DFT results

At the HSE06 on r2SCAN geometries level, an In atom (bonded to 6 O; 3.34 Å from the defect) at an O vacancy holding one H (charge -1; as H on metal; the missing O was bonded to 3 In and 1 Zn; nearest metals In at 1.7 Å, Zn at 2.0 Å, Zn at 2.2 Å, Zn at 2.7 Å and Zn at 3.0 Å) in amorphous In-Zn-O with In:Zn = 1:3 (remark: such values missed their lab check, which had only other elements; a learned potential made the glass; it may ionize in a larger cell; metals trap two of the electrons, and in HSE06 such forms are almost never as stable as charge +1) shows a ¹¹⁵In NMR quadrupolar coupling parameter C_Q of 149 MHz.
At the scalar-relativistic MP2 level, a pair of neutral O and Lu atoms in vacuum (classical trajectories on the repulsive branch of the lowest potential curve found, at the stated c.m. energy) (remark: not checked against measurements) shows a cross section for momentum transfer at an energy of 100 eV of 2.65 Å², a cross section for momentum transfer at an energy of 300 eV of 1.68 Å², a cross section for momentum transfer at an energy of 1000 eV of 0.891 Å² and a cross section for momentum transfer at an energy of 3000 eV of 0.434 Å².